| Formula | Space group | Method | Hole mass (harmonic mean over directions) [m_e] | Shear modulus (Hill average) [GPa] | Young's modulus (Hill average) [GPa] | Elastic constant C11 [GPa] | Elastic constant C12 [GPa] |
|---|---|---|---|---|---|---|---|
| mercury hafnium selenide (Hg2HfSe4) | I-4 | RPBE | 1.166 | 9.20 | 23.38 | 27.45 | 14.56 |